First-principles data

gaseous Fe(CO)2, name: dicarbonyliron / ωB97M-V//ωB97X-D3(BJ) / change in the cation's energy on relaxing from the neutral's geometry: -0.30 eV
gaseous TaF5(OH2), name: aquapentafluorotantalum / ωB97M-V//ωB97X-D3(BJ) / change in the cation's energy on relaxing from the neutral's geometry (the cation is rearranged): -2.05 eV / change in the anion's energy on relaxing from the neutral's geometry: -0.62 eV
gaseous CaH2, name: calcium dihydride / ωB97M-V//ωB97X-D3(BJ) / change in the cation's energy on relaxing from the neutral's geometry (the cation is rearranged): -2.23 eV / change in the anion's energy on relaxing from the neutral's geometry: -0.37 eV
gaseous aniline / ωB97M-V//ωB97X-D3(BJ) / change in the cation's energy on relaxing from the neutral's geometry: -0.36 eV
gaseous TaCl5, name: tantalum pentachloride / ωB97M-V//ωB97X-D3(BJ) / change in the cation's energy on relaxing from the neutral's geometry: -1.10 eV / change in the anion's energy on relaxing from the neutral's geometry: -0.27 eV
gaseous Te(iPr)Cl, name: chloro(isopropyl)tellurium / ωB97M-V//ωB97X-D3(BJ) / change in the cation's energy on relaxing from the neutral's geometry: -0.08 eV / change in the anion's energy on relaxing from the neutral's geometry: -1.15 eV
gaseous CMe4, name: neopentane / ωB97M-V//ωB97X-D3(BJ) / change in the cation's energy on relaxing from the neutral's geometry: -1.03 eV
gaseous Mn(OH)2, name: dihydroxomanganese / ωB97M-V//ωB97X-D3(BJ) / change in the cation's energy on relaxing from the neutral's geometry: -0.73 eV / change in the anion's energy on relaxing from the neutral's geometry: -0.13 eV
gaseous GaMe2Cl, name: chlorodimethylgallium / ωB97M-V//ωB97X-D3(BJ) / change in the cation's energy on relaxing from the neutral's geometry: -0.63 eV
gaseous Ge(tBu)Cl3, name: (tert-butyl)trichlorogermane / ωB97M-V//ωB97X-D3(BJ) / change in the cation's energy on relaxing from the neutral's geometry: -0.86 eV
gaseous GaCl3(OH2), name: aquatrichlorogallium / ωB97M-V//ωB97X-D3(BJ) / change in the cation's energy on relaxing from the neutral's geometry: -0.91 eV / change in the anion's energy on relaxing from the neutral's geometry (the anion is in loosely held pieces): -1.37 eV
gaseous Al(NMe2)3, name: tris(dimethylamido)aluminium / ωB97M-V//ωB97X-D3(BJ) / change in the cation's energy on relaxing from the neutral's geometry: -0.36 eV
gaseous CoCp(CO), name: carbonyl(cyclopentadienyl)cobalt / ωB97M-V//ωB97X-D3(BJ) (remark: a ground state's spin is unsure) / change in the cation's energy on relaxing from the neutral's geometry: -0.28 eV
gaseous TiCp(NH2)2, name: diamido(cyclopentadienyl)titanium / ωB97M-V//ωB97X-D3(BJ) / change in the cation's energy on relaxing from the neutral's geometry: -0.16 eV
gaseous Ga(NHMe)3, name: tris(methylamido)gallium / ωB97M-V//ωB97X-D3(BJ) / change in the cation's energy on relaxing from the neutral's geometry: -0.36 eV
gaseous Co(MeCp)H, name: hydrido(methylcyclopentadienyl)cobalt / ωB97M-V//ωB97X-D3(BJ) (remark: spin-contaminated) / change in the cation's energy on relaxing from the neutral's geometry (the cation is rearranged): -1.06 eV
gaseous RhOF, name: fluorooxorhodium / ωB97M-V//ωB97X-D3(BJ) / change in the cation's energy on relaxing from the neutral's geometry: -0.45 eV / change in the anion's energy on relaxing from the neutral's geometry: -0.14 eV
gaseous HfCl3(StBu), name: (tert-butanethiolato)trichlorohafnium / ωB97M-V//ωB97X-D3(BJ) / change in the cation's energy on relaxing from the neutral's geometry: -0.40 eV / change in the anion's energy on relaxing from the neutral's geometry: -0.28 eV
gaseous RhBr, name: rhodium monobromide / ωB97M-V//ωB97X-D3(BJ) / change in the cation's energy on relaxing from the neutral's geometry: -0.03 eV / change in the anion's energy on relaxing from the neutral's geometry: 0.00 eV
gaseous VMe, name: methylvanadium / ωB97M-V//ωB97X-D3(BJ) (remark: a structure keeps a stray imaginary mode) / change in the cation's energy on relaxing from the neutral's geometry: -0.03 eV
gaseous AlH(OtBu), name: (tert-butoxo)hydridoaluminium / ωB97M-V//ωB97X-D3(BJ) / change in the cation's energy on relaxing from the neutral's geometry (the cation is rearranged): -0.89 eV / change in the anion's energy on relaxing from the neutral's geometry: -0.39 eV
gaseous HfBr3, name: hafnium tribromide / ωB97M-V//ωB97X-D3(BJ) / change in the cation's energy on relaxing from the neutral's geometry: -0.21 eV / change in the anion's energy on relaxing from the neutral's geometry: -0.04 eV
gaseous RhCl2(OH), name: dichloro(hydroxo)rhodium / ωB97M-V//ωB97X-D3(BJ) (remark: a ground state's spin is unsure) / change in the cation's energy on relaxing from the neutral's geometry: -0.09 eV / change in the anion's energy on relaxing from the neutral's geometry: -1.18 eV
gaseous HfO2, name: hafnium dioxide / ωB97M-V//ωB97X-D3(BJ) / change in the cation's energy on relaxing from the neutral's geometry: -0.18 eV / change in the anion's energy on relaxing from the neutral's geometry: -0.05 eV
gaseous WCp2H, name: bis(cyclopentadienyl)hydridotungsten / ωB97M-V//ωB97X-D3(BJ) / change in the cation's energy on relaxing from the neutral's geometry: -0.19 eV / change in the anion's energy on relaxing from the neutral's geometry: -0.06 eV
gaseous SiPh(OMe)3, name: trimethoxy(phenyl)silane / ωB97M-V//ωB97X-D3(BJ) / change in the cation's energy on relaxing from the neutral's geometry: -0.36 eV
gaseous Mn(CO)3, name: tricarbonylmanganese / ωB97M-V//ωB97X-D3(BJ) / change in the cation's energy on relaxing from the neutral's geometry: -0.52 eV
gaseous WCp2, name: bis(cyclopentadienyl)tungsten / ωB97M-V//ωB97X-D3(BJ) / change in the cation's energy on relaxing from the neutral's geometry: -0.17 eV / change in the anion's energy on relaxing from the neutral's geometry: 0.00 eV
gaseous chd, name: 1,3-cyclohexadiene / ωB97M-V//ωB97X-D3(BJ) / change in the cation's energy on relaxing from the neutral's geometry: -0.24 eV
gaseous Ga(EtCp)Me, name: (ethylcyclopentadienyl)(methyl)gallium / ωB97M-V//ωB97X-D3(BJ) / change in the cation's energy on relaxing from the neutral's geometry: -1.63 eV / change in the anion's energy on relaxing from the neutral's geometry (the anion is rearranged): -0.81 eV
gaseous GaEtCl2, name: dichloro(ethyl)gallium / ωB97M-V//ωB97X-D3(BJ) / change in the cation's energy on relaxing from the neutral's geometry: -0.86 eV
gaseous c-C5F10, name: decafluorocyclopentane / ωB97M-V//ωB97X-D3(BJ) / change in the cation's energy on relaxing from the neutral's geometry: -0.94 eV